| Crystal | Symmetry | Case | Theory | Result |
|---|---|---|---|---|
| IrV2WO8 | Imm2 | - | r²SCAN | a 6.527 angstrom; lattice parameter b 6.606 angstrom; unit cell dimension c 5.866 angstrom |
| Ta2Al | I4/mcm | (101) surface, 13.9 Å film | r²SCAN | surface energy σ 2.57 J/m2 |
| Sn2GeTe4 | P-1 | Bi substituting for Sn, 1 in 10 | r²SCAN | a 4.205 angstrom; lattice parameter b 7.400 angstrom; unit cell dimension c 8.291 angstrom; average distance from the dopant site to its 6 nearest neighbors 3.138 angstrom; atomic volume change ΔΩ/Ω0 0.848 % |
| Al3Ga4P2As5 | Cm | neutral arsenic antisite on the gallium site (site 4 of 4), 42-atom cell | DD-r2SCANH | calculated largest gap near EF 1.136 eV; calculated energy gap between occupied and unoccupied states 1.136 eV |